The (10$\bar{1}$0) surface of hexagonal MgScGa in P6$_3$/mmc (8.2 Å thick) was studied in PBEsol, where its γ$_{surf}$ equals 1.69 J m-2.
Within PBEsol, Tl2PtCl5Br(100) surface in I4mm (thickness t = 6.9 Å) is found to have a γ$_{surf}$ of 0.08 J m-2.